Computed values

crystal  symmetry  case  method  calculated minimum vertical band gap [eV]  measured
ordered In0.875Ga0.125Te0.125Se0.875  P3m1  -  HSE06@PBE  0.634  -
PtP2SnSe6  C2  -1% uniaxial strain along [001]  r2SCAN+rVV10  0.848  -
hexagonal GaN  -  -  GW (G0W0 from PBEsol)  3.128  band gap 3.5 eV (hexagonal, 0 K)
SeS2  C2  -  GW (G0W0 from PBE)  2.435  -
SbBr3  R-3  -  GW (G0W0 from PBE)  3.365  -
ordered Mg0.25Zn0.75Se0.5Te0.5  P3m1  under biaxial strain of +2.4% in the (0001) plane  hybrid DFT (HSE06)  1.677  -
SnTiS4  P3m1  -  DFT (r2SCAN)  0.821  -
GeSe  -  freestanding sheet  DFT-LDA  0.874  -